Computed values

crystal & symmetry & system & functional & remark & result \\
\hline
tetragonal MnNb4Ta3 & P4/mmm & (1 1 0) surface, 9.1 Å thick film & DFT-HSE06 & doubtful: the cells may be in different spin or electronic states, so their differences needn't come from the stated change & density of states N(E) averaged over approximately E_F ± 0.2 eV 0.795 states/eV per atom \\
monoclinic SrCF & C2/m & (0 1 0) surface, 8.1 Å thick film & HSEsol & doubtful: it includes the strain energy of another functional's geometry & γ_surf 0.66 J/m^2 \\